[PBE+D3(BJ)] WSeTe (P-6m2, no. 187), (0001) in-plane biaxial strain of +1.5%: cell parameter a = 3.435 Å, unit-cell edge length c = 13.20 Å, ρ = 9.611 g/cm3, average distance from each atom to its closest neighbor = 2.640 Å, shortest Se–neighbor distance in the first coordination shell = 2.567 Å, longest Se bond length in the first coordination shell = 2.567 Å
[r2SCAN] SnHfO4 (P4/mmm, no. 123): cell parameter a = 3.578 Å, unit-cell edge length c = 5.060 Å, ρ = 9.260 g/cm3, average distance from each atom to its closest neighbor = 2.189 Å, shortest Hf–neighbor distance in the first coordination shell = 2.188 Å, longest Hf bond length in the first coordination shell = 2.188 Å
[LAK] NiPtFe2 (Pmmm, no. 47): D(E) averaged from about 0.2 eV below to about 0.2 eV above EF = 0.546 states/eV per atom, average electron speed at the Fermi level = 4.912 10⁵ m/s, electron spin polarization in an energy window around EF = -54.75 %, largest on-site spin moment = 3.101 μB
[PET-OMat-S (machine-learned potential)] NbLuSe4, ultrathin sheet, in-plane uniaxial ε = -0.75%, ⊥ shortest lattice translation: elastic strain energy = 0.381 meV/atom, in-plane uniaxial stress (+ tensile, − compressive) = -0.397 N/m
[PBEsol] ordered Sn0.25Ge0.75 (R3m, no. 160), (0001) in-plane biaxial strain of -1% (remark: doubtful: the k-mesh, or the interpolation on it, may be too coarse): D(E) averaged from about 0.2 eV below to about 0.2 eV above EF = 0.067 states/eV per atom
[PBEsol] ordered Ge0.25Si0.75O2 (Pmmm, no. 47): effective mass of electrons = 0.42 m_e
[GW (G₀W₀@PBE)] HfSiC2 (P3m1, no. 156): calculated smallest direct gap = 1.169 eV
[SevenNet-0 (machine-learned potential)] zinc-blende MgO: Debye characteristic temperature from elastic data = 590.5 K; vs experimental value: MgO (periclase, Fm-3m): Debye temperature = 946 K (single crystal)